DFT results

According to r2SCAN, the bismuth chromium oxide BiCr2O5 (space group P2_1/c, No. 14) has a magnetisation with non-collinear order allowed of 0.00 T and a net magnetisation per magnetic atom with non-collinear spins allowed of 0.00 μB.